DFT results

At the r2SCAN+rVV10 level, a top La atom (originally bonded to 8 Cl) carrying 1 NMe2 (the surface has 1 Cl fewer) on LaCl3(10-10) (1.96 nm² cell) shows a Bader charge of the La atom of 2.11 e, a total Bader charge of the ligands of -0.59 e, an outward displacement of the La atom of 0.12 Å, a length of the La atom's shortest bond to the surface of 2.90 Å and a number of the La atom's remaining bonds to the surface of 7.